DFT (r2SCAN) run on Cu4Au (#71) finished: Cu 3d projected DOS at the Fermi level (states/eV per Cu atom) = 0.097, Au 5d projected DOS at the Fermi level (states/eV per Au atom) = 0.082
DFT (r2SCAN) run on HfNb3Mn8 (Cm) finished: Hf 5d projected DOS at the Fermi level (states/eV per Hf atom) = 0.67, Nb 4d projected DOS at the Fermi level (states/eV per Nb atom) = 1.09, Mn 3d projected DOS at the Fermi level (states/eV per Mn atom) = 0.51
r2SCAN+rVV10 run on Y6CTe3Se2 (#12) finished: Y 4d projected DOS at the Fermi level (states/eV per Y atom) = 0.69, C 2p projected DOS at the Fermi level (states/eV per C atom) = 0.064, Te 5s projected DOS at the Fermi level (states/eV per Te atom) = 0.007, Te 5p projected DOS at the Fermi level (states/eV per Te atom) = 0.079, Se 4p projected DOS at the Fermi level (states/eV per Se atom) = 0.050
DFT (r2SCAN) run on WFe3Pt12 (#123) finished: W 5d projected DOS at the Fermi level (states/eV per W atom) = 1.46, Fe 3d projected DOS at the Fermi level (states/eV per Fe atom) = 0.58, Pt 5d projected DOS at the Fermi level (states/eV per Pt atom) = 0.53
DFT (r2SCAN) run on Ba6Ag5Ga (Immm) finished: Ba 5d projected DOS at the Fermi level (states/eV per Ba atom) = 1.07, Ag 4d projected DOS at the Fermi level (states/eV per Ag atom) = 0.036, Ga 4s projected DOS at the Fermi level (states/eV per Ga atom) = 0.031, Ga 4p projected DOS at the Fermi level (states/eV per Ga atom) = 1.13
DFT (r2SCAN) run on Sc2Zn3In (Fmmm) finished: Sc 3d projected DOS at the Fermi level (states/eV per Sc atom) = 0.99, Zn 3d projected DOS at the Fermi level (states/eV per Zn atom) = 0.013, In 5s projected DOS at the Fermi level (states/eV per In atom) = 0.008, In 5p projected DOS at the Fermi level (states/eV per In atom) = 0.33
DFT (r2SCAN) run on Zr2Pd9Zn (P4/mmm) finished: Zr 4d projected DOS at the Fermi level (states/eV per Zr atom) = 0.37, Pd 4d projected DOS at the Fermi level (states/eV per Pd atom) = 0.35, Zn 3d projected DOS at the Fermi level (states/eV per Zn atom) = 0.013
DFT (r2SCAN) run on Ba2SrCa (#65) finished: Ba 5d projected DOS at the Fermi level (states/eV per Ba atom) = 0.86, Sr 4d projected DOS at the Fermi level (states/eV per Sr atom) = 0.50, Ca 3d projected DOS at the Fermi level (states/eV per Ca atom) = 0.54
DFT (r2SCAN) run on URuSb (#189) finished: U 6d projected DOS at the Fermi level (states/eV per U atom) = 0.31, U 5f projected DOS at the Fermi level (states/eV per U atom) = 1.25, Ru 4d projected DOS at the Fermi level (states/eV per Ru atom) = 0.21, Sb 5s projected DOS at the Fermi level (states/eV per Sb atom) = 0.011, Sb 5p projected DOS at the Fermi level (states/eV per Sb atom) = 0.099
DFT (r2SCAN) run on FeGaGe (#70) finished: Fe 3d projected DOS at the Fermi level (states/eV per Fe atom) = 0.64, Ga 4s projected DOS at the Fermi level (states/eV per Ga atom) = 0.032, Ga 4p projected DOS at the Fermi level (states/eV per Ga atom) = 0.22, Ge 4s projected DOS at the Fermi level (states/eV per Ge atom) = 0.033, Ge 4p projected DOS at the Fermi level (states/eV per Ge atom) = 0.19
DFT (r2SCAN) run on Sr10InRu4O20 (I4/m) finished: Sr 4d projected DOS at the Fermi level (states/eV per Sr atom) = 0.009, In 5s projected DOS at the Fermi level (states/eV per In atom) = 0.00, In 5p projected DOS at the Fermi level (states/eV per In atom) = 0.002, Ru 4d projected DOS at the Fermi level (states/eV per Ru atom) = 0.30, O 2p projected DOS at the Fermi level (states/eV per O atom) = 0.026
DFT (r2SCAN) run on RhPd2Pt6 (#12) finished: Rh 4d projected DOS at the Fermi level (states/eV per Rh atom) = 1.59, Pd 4d projected DOS at the Fermi level (states/eV per Pd atom) = 0.94, Pt 5d projected DOS at the Fermi level (states/eV per Pt atom) = 1.05